## BiCuO2 in R-3m
r²SCAN results
number of 6s electrons per bismuth atom in filled states: 1.8
Bi 6s-band center vs. VBM (occupied states): -9.45 eV
number of 6p electrons per bismuth atom in filled states: 1.3
Bi 6p-band center vs. VBM (occupied states): -4.91 eV
number of 3d electrons per copper atom in filled states: 9.6
Cu 3d-band center vs. VBM (occupied states): -1.45 eV

## Sr3O(CO4) in I4/mcm
r²SCAN results
number of 2p electrons per carbon atom in filled states: 1.2
C 2p-band center vs. VBM (occupied states): -6.14 eV
number of 2p electrons per oxygen atom in filled states: 5.1
O 2p-band center vs. VBM (occupied states): -2.22 eV

## In2BP3O12 in P63/m
r²SCAN results
number of 3p electrons per phosphorus atom in filled states: 1.1
P 3p-band center vs. VBM (occupied states): -4.94 eV
number of 2p electrons per oxygen atom in filled states: 5.0
O 2p-band center vs. VBM (occupied states): -2.63 eV

## PuHgInSb in Pmmm
r2SCAN+rVV10 results
number of 5p electrons per antimony atom in filled states: 3.3
Sb 5p-band center vs. E_F (occupied states): -2.91 eV

## C12H8CuN4O2 in P-1
r2SCAN+rVV10 results
number of 2p electrons per nitrogen atom in filled states: 3.7
N 2p-band center vs. VBM (occupied states): -4.12 eV
number of 1s electrons per hydrogen atom in filled states: 0.7
H 1s-band center vs. VBM (occupied states): -6.41 eV

## Y4SnBi3 in Pm-3m
r2SCAN+rVV10 results
number of 4d electrons per yttrium atom in filled states: 2.0
number of 5s electrons per tin atom in filled states: 1.4
Sn 5s-band center vs. E_F (occupied states): -6.77 eV
number of 5p electrons per tin atom in filled states: 3.1
Sn 5p-band center vs. E_F (occupied states): -1.17 eV
number of 6s electrons per bismuth atom in filled states: 1.6

## Pd2ZnAl4 in P4/mmm
r²SCAN results
number of 4d electrons per palladium atom in filled states: 9.3
Pd 4d-band center vs. E_F (occupied states): -4.48 eV
number of 3d electrons per zinc atom in filled states: 9.9
Zn 3d-band center vs. E_F (occupied states): -8.39 eV
number of 3p electrons per aluminum atom in filled states: 2.3
Al 3p-band center vs. E_F (occupied states): -3.99 eV

## C5H4ClNO2 in P21/c
r2SCAN+rVV10 results
number of 2p electrons per carbon atom in filled states: 2.4
C 2p-band center vs. VBM (occupied states): -5.80 eV
number of 1s electrons per hydrogen atom in filled states: 0.5
H 1s-band center vs. VBM (occupied states): -7.20 eV
number of 2p electrons per oxygen atom in filled states: 4.7
O 2p-band center vs. VBM (occupied states): -4.52 eV

## Sr2Cu5F14 in C2/c
r2SCAN+U results
number of 3d electrons per copper atom in filled states: 9.1
Cu 3d-band center vs. VBM (occupied states): -2.89 eV
number of 2p electrons per fluorine atom in filled states: 5.7
F 2p-band center vs. VBM (occupied states): -3.01 eV

## ScPdSn in P-62c
r²SCAN results
number of 5p electrons per tin atom in filled states: 3.0
Sn 5p-band center vs. E_F (occupied states): -3.19 eV

## HfCuIn in Cmcm
r²SCAN results
number of 5p electrons per indium atom in filled states: 2.5
In 5p-band center vs. E_F (occupied states): -3.45 eV

## GdCoIn5 in P4/mmm
r²SCAN results
number of 5d electrons per gadolinium atom in filled states: 2.5
Gd 5d-band center vs. E_F (occupied states): -2.46 eV
number of 4f electrons per gadolinium atom in filled states: 7.0
Gd 4f-band center vs. E_F (occupied states): -5.60 eV
number of 3d electrons per cobalt atom in filled states: 8.0
Co 3d-band center vs. E_F (occupied states): -1.37 eV

## CaMoO3(SeO3) in P-1
r²SCAN results
number of 4d electrons per molybdenum atom in filled states: 3.4
Mo 4d-band center vs. VBM (occupied states): -4.51 eV
number of 4p electrons per selenium atom in filled states: 2.1
Se 4p-band center vs. VBM (occupied states): -4.57 eV
number of 2p electrons per oxygen atom in filled states: 4.9
O 2p-band center vs. VBM (occupied states): -2.69 eV

## NiPd6In5 in Immm
r²SCAN results
number of 3d electrons per nickel atom in filled states: 8.8
Ni 3d-band center vs. E_F (occupied states): -1.39 eV
number of 4d electrons per palladium atom in filled states: 9.4
Pd 4d-band center vs. E_F (occupied states): -3.29 eV
number of 5s electrons per indium atom in filled states: 1.0
In 5s-band center vs. E_F (occupied states): -6.74 eV

## CeZnPN in R-3m
r²SCAN results
number of 3p electrons per phosphorus atom in filled states: 4.4
P 3p-band center vs. VBM (occupied states): -2.59 eV
number of 2p electrons per nitrogen atom in filled states: 3.7
N 2p-band center vs. VBM (occupied states): -2.27 eV

## Rb3Ge2Cl7 in I4/mmm
r2SCAN+rVV10 results
number of 4p electrons per rubidium atom in filled states: 6.0
Rb 4p-band center vs. VBM (occupied states): -11.37 eV
number of 4s electrons per germanium atom in filled states: 1.9
Ge 4s-band center vs. VBM (occupied states): -7.00 eV
number of 4p electrons per germanium atom in filled states: 1.6
number of 3p electrons per chlorine atom in filled states: 5.5

## Au2Ge2Bi in I4/mmm
r²SCAN results
number of 6s electrons per bismuth atom in filled states: 2.0
Bi 6s-band center vs. E_F (occupied states): -10.88 eV
number of 6p electrons per bismuth atom in filled states: 3.0
Bi 6p-band center vs. E_F (occupied states): -2.93 eV

## Y3RhIr2 in P4/mmm
r²SCAN results
number of 4d electrons per yttrium atom in filled states: 2.1
Y 4d-band center vs. E_F (occupied states): -2.75 eV
number of 4d electrons per rhodium atom in filled states: 8.5
Rh 4d-band center vs. E_F (occupied states): -2.37 eV
number of 5d electrons per iridium atom in filled states: 8.1
Ir 5d-band center vs. E_F (occupied states): -2.58 eV

## YRu2 in Fd-3m
r²SCAN results
number of 4d electrons per yttrium atom in filled states: 2.0
Y 4d-band center vs. E_F (occupied states): -2.20 eV
number of 4d electrons per ruthenium atom in filled states: 7.3
Ru 4d-band center vs. E_F (occupied states): -2.41 eV

## BaSn2Te3 in Pmc21
r2SCAN+rVV10 results
number of 5p electrons per barium atom in filled states: 6.0
Ba 5p-band center vs. VBM (occupied states): -13.53 eV
number of 5s electrons per tin atom in filled states: 1.9
Sn 5s-band center vs. VBM (occupied states): -6.11 eV
number of 5p electrons per tin atom in filled states: 2.0
number of 5s electrons per tellurium atom in filled states: 1.8

## Tm4Rh7Ge6 in Im-3m
r²SCAN results
number of 4p electrons per germanium atom in filled states: 2.8
Ge 4p-band center vs. E_F (occupied states): -3.33 eV

## Ag4SbTe in P4/mmm
r²SCAN results
number of 4d electrons per silver atom in filled states: 9.9
Ag 4d-band center vs. E_F (occupied states): -4.58 eV
number of 5s electrons per antimony atom in filled states: 1.7
Sb 5s-band center vs. E_F (occupied states): -9.68 eV
number of 5p electrons per antimony atom in filled states: 4.0
Sb 5p-band center vs. E_F (occupied states): -3.01 eV

## Ti5MnSn3 in P63/mcm
r²SCAN results
number of 5p electrons per tin atom in filled states: 3.2
Sn 5p-band center vs. E_F (occupied states): -2.96 eV

## C8H6BrNS in P212121
r2SCAN+rVV10 results
number of 2p electrons per carbon atom in filled states: 2.7
C 2p-band center vs. VBM (occupied states): -5.22 eV
number of 1s electrons per hydrogen atom in filled states: 0.7
H 1s-band center vs. VBM (occupied states): -5.88 eV
number of 2p electrons per nitrogen atom in filled states: 3.5
N 2p-band center vs. VBM (occupied states): -3.59 eV

## C3H5N3O2 in Pna21
r2SCAN+rVV10 results
number of 2p electrons per carbon atom in filled states: 2.2
C 2p-band center vs. VBM (occupied states): -6.16 eV
number of 1s electrons per hydrogen atom in filled states: 0.6
H 1s-band center vs. VBM (occupied states): -6.59 eV
number of 2p electrons per oxygen atom in filled states: 4.7
O 2p-band center vs. VBM (occupied states): -3.60 eV

## C30H35N3O4 in P1
r2SCAN+rVV10 results
number of 2p electrons per carbon atom in filled states: 2.8
C 2p-band center vs. VBM (occupied states): -5.24 eV
number of 1s electrons per hydrogen atom in filled states: 0.7
H 1s-band center vs. VBM (occupied states): -5.79 eV
number of 2p electrons per oxygen atom in filled states: 4.5
O 2p-band center vs. VBM (occupied states): -4.44 eV

## BiSbO3 in R-3
r2SCAN+rVV10 results
number of 6s electrons per bismuth atom in filled states: 1.8
Bi 6s-band center vs. VBM (occupied states): -9.13 eV
number of 6p electrons per bismuth atom in filled states: 1.4
Bi 6p-band center vs. VBM (occupied states): -4.30 eV
number of 5s electrons per antimony atom in filled states: 1.6
Sb 5s-band center vs. VBM (occupied states): -6.47 eV

## Y6Si2AsS3 in C2/m
r²SCAN results
number of 4d electrons per yttrium atom in filled states: 2.0
number of 3p electrons per silicon atom in filled states: 3.2
Si 3p-band center vs. E_F (occupied states): -1.67 eV
number of 4s electrons per arsenic atom in filled states: 1.5
As 4s-band center vs. E_F (occupied states): -11.11 eV
number of 4p electrons per arsenic atom in filled states: 3.9

## Sc3CuAg2 in P4/mmm
r²SCAN results
number of 3d electrons per scandium atom in filled states: 1.9
Sc 3d-band center vs. E_F (occupied states): -1.77 eV
number of 3d electrons per copper atom in filled states: 9.7
Cu 3d-band center vs. E_F (occupied states): -3.32 eV
number of 4d electrons per silver atom in filled states: 9.7
Ag 4d-band center vs. E_F (occupied states): -5.39 eV

## Ba2La2MgTi3O12 in P-3
r²SCAN results
number of 3d electrons per titanium atom in filled states: 2.0
Ti 3d-band center vs. VBM (occupied states): -2.96 eV
number of 2p electrons per oxygen atom in filled states: 5.0
O 2p-band center vs. VBM (occupied states): -1.95 eV

## Cs2PbZrO4 in Pmmn
r²SCAN results
number of 5p electrons per cesium atom in filled states: 5.9
Cs 5p-band center vs. VBM (occupied states): -7.38 eV
number of 6s electrons per lead atom in filled states: 1.7
Pb 6s-band center vs. VBM (occupied states): -5.67 eV
number of 6p electrons per lead atom in filled states: 1.2
Pb 6p-band center vs. VBM (occupied states): -2.36 eV

## LaVSb3 in Pbcm
r2SCAN+rVV10 results
number of 5s electrons per antimony atom in filled states: 1.6
Sb 5s-band center vs. E_F (occupied states): -9.32 eV
number of 5p electrons per antimony atom in filled states: 3.5
Sb 5p-band center vs. E_F (occupied states): -2.74 eV